At the r2SCAN level, the La5NiBi2(011) surface [Pnma, #62] shows a surface energy σ of 0.67 J/m2.